* gaseous TaH2Cl3, name: trichlorodihydridotantalum: PBE0-D3(BJ)//ωB97X-D3(BJ) (remark: not checked against measurements) vertical ionization potential 10.45 eV, IE_ad (rearranged cation structure) 8.42 eV, vertical electron affinity 1.49 eV, adiabatic EA 1.77 eV, vertical photodetachment energy of the anion 2.11 eV
* gaseous GeH3(NEt2), name: (diethylamino)germane: r2SCAN-D4//ωB97X-D3(BJ) (remark: not checked against measurements) vertical ionization potential 7.78 eV, adiabatic IP 7.27 eV
* gaseous InMe(OSiH3), name: methyl(siloxo)indium: r2SCAN-D4//ωB97X-D3(BJ) (remark: not checked against measurements) vertical ionization potential 7.85 eV, adiabatic IP 6.86 eV, vertical electron affinity 1.51 eV, adiabatic EA 1.93 eV, vertical photodetachment energy of the anion 2.23 eV
* gaseous GaH(NMe2), name: (dimethylamido)hydridogallium: r2SCAN-D4//ωB97X-D3(BJ) (remark: not checked against measurements) vertical ionization potential 7.85 eV, adiabatic IP 6.68 eV, vertical electron affinity 0.74 eV, adiabatic EA 1.25 eV, vertical photodetachment energy of the anion 1.56 eV
* gaseous GeCl2(SMe2), name: dichloro(dimethyl sulfide)germanium: r2SCAN-D4//ωB97X-D3(BJ) (remark: not checked against measurements) vertical ionization potential 8.67 eV, adiabatic IP 8.21 eV, adiabatic electron affinity EA_ad (anion fragments into a weakly bound complex) 0.98 eV, VDE (fragmented anion, loosely held together) 2.02 eV
* gaseous CF3COF, name: trifluoroacetyl fluoride: ωB97M-V//ωB97X-D3(BJ) vertical ionization potential 12.89 eV, adiabatic IP 12.19 eV, adiabatic EA 0.51 eV
* gaseous Mo(CO)(CNMe), name: carbonyl(methyl isocyanide)molybdenum: PBE0-D3(BJ)//ωB97X-D3(BJ) (remark: a ground state's spin is unsure) vertical ionization potential 6.53 eV
* gaseous MoOF2, name: difluorooxomolybdenum: r2SCAN-D4//ωB97X-D3(BJ) (remark: not checked against measurements) vertical ionization potential 9.79 eV, adiabatic IP 9.33 eV, vertical electron affinity 1.42 eV, adiabatic EA 1.52 eV, vertical photodetachment energy of the anion 1.59 eV
* gaseous WBr4, name: tungsten tetrabromide: r2SCAN-D4//ωB97X-D3(BJ) (remark: not checked against measurements) vertical ionization potential 7.80 eV, adiabatic IP 7.67 eV, vertical electron affinity 1.60 eV, adiabatic EA 2.09 eV, vertical photodetachment energy of the anion 2.57 eV
* gaseous Si(NCO)4, name: tetrakis(isocyanato)silane: ωB97M-V//ωB97X-D3(BJ) (remark: not checked against measurements) vertical ionization potential 11.33 eV, adiabatic IP 10.88 eV, adiabatic EA 0.50 eV, vertical photodetachment energy of the anion 2.53 eV
* gaseous GaMe2(NC4H8), name: dimethyl(pyrrolidino)gallium: B2GP-PLYP-D3(BJ)//ωB97X-D3(BJ) vertical ionization potential 7.82 eV
* gaseous CaF, name: calcium monofluoride: CCSD(T)//ωB97X-D3(BJ) (remark: not checked against measurements) vertical ionization potential 5.89 eV, adiabatic IP 5.82 eV, vertical electron affinity 1.04 eV, adiabatic EA 1.06 eV, vertical photodetachment energy of the anion 1.09 eV
* gaseous Al(CF3)3, name: tris(trifluoromethyl)aluminium: PBE0-D3(BJ)//ωB97X-D3(BJ) vertical ionization potential 11.54 eV
* gaseous SbOCl, name: chlorooxoantimony: PBE0-D3(BJ)//ωB97X-D3(BJ) (remark: not checked against measurements) vertical ionization potential 10.17 eV, adiabatic IP 9.83 eV, vertical electron affinity 1.75 eV, adiabatic EA 1.98 eV, vertical photodetachment energy of the anion 2.12 eV
* gaseous GeH2I, name: iodogermyl radical: B2GP-PLYP-D3(BJ)//ωB97X-D3(BJ) (remark: not checked against measurements) vertical ionization potential 8.38 eV, adiabatic IP 7.62 eV, adiabatic EA 2.44 eV
* gaseous BMe2(NHMe), name: dimethyl(methylamino)borane: PBE0-D3(BJ)//ωB97X-D3(BJ) vertical ionization potential 9.39 eV